Calculated properties

Pb2TlRbCl6 [No. 146]
functional: r2SCAN meta-GGA
effective mass of electrons: 1.03 m0

Zn2Ge2P3Sb [C2], -1.2% uniaxial strain along [010]
functional: DFT (PBEsol)
atomic volume: 21.4 Å³ per atom

ordered In0.25Ga0.75N [No. 160], under +1.5% shear between [1-100] and [11-20]
functional: r2SCAN meta-GGA
strain energy: 0.902 meV/atom
shear stress: 1.555 GPa

HfSn4S6Se4 [P3m1]
functional: r2SCAN+D3(BJ)
effective mass of electrons: 0.46 m0

Pb7S5SeTe [No. 160]
functional: MACE-MPA-0 (machine-learned potential)
enthalpy of formation: -0.52 eV atom⁻¹

Ni3Rh2 [No. 71], (100) plane strained biaxially by -1.5%
functional: optB88-vdW
magnetic moment per atom: 0.21 μB/atom

Zn5MgSe4Te2 [No. 157]
functional: rev-vdW-DF2+U
theoretical bandgap energy: 1.36 eV

MgCd2Zn4O7 [Cm], +1% biaxial strain in the (001) plane, other dimensions held
functional: r2SCAN meta-GGA
remark: without LO-TO splitting
top zone-centre optical mode: 545 cm-1